DFT results

Fe4NiAl8 in R-3m was studied in r²SCAN, where its net moment equals 0.00 μB per atom.

BeCoO3 in R3m was studied in r²SCAN, where its net moment equals 0.20 μB per atom.

Within r²SCAN+U+rVV10, Cr2TaO6 in P42/mnm is found to have a net moment of 0.56 μB per atom.

Within r²SCAN, NaMo3Se3 in P63/m is found to have a net moment of 0.00 μB per atom.

CsAuTeO5 in C2/m was studied in r²SCAN, where its net moment equals 0.00 μB per atom.

Tl2CdTiTe4 in I-42m was studied in r²SCAN+rVV10, where its net moment equals 0.00 μB per atom.

YPt2Ga3 in P6/mmm was studied in r²SCAN, where its net moment equals 0.00 μB per atom.

PbS in R3 was studied in GGA-PBE, where its net moment equals 0.00 μB per atom.

Within r²SCAN, K2Li4Te3 in P4/nmm is found to have a net moment of 0.00 μB per atom.

Within r²SCAN+U, KFeO2 in P212121 is found to have a net moment of 0.00 μB per atom.

Within GGA-PBE, Ca2PH in R-3m is found to have a net moment of 0.00 μB per atom.

Within GGA-PBE, rock salt AgO is found to have a net moment of 0.00 μB per atom.

V2CO in R-3m was studied in r²SCAN, where its net moment equals 0.00 μB per atom.

Within r²SCAN+rVV10, Cs2K4BiP in P4/mmm is found to have a net moment of 0.00 μB per atom.

Within GGA-PBE, Rb2IrF6 in P-3m1 is found to have a net moment of 0.11 μB per atom.

W4CrGaB2 in I4/mcm was studied in r²SCAN, where its net moment equals 0.00 μB per atom.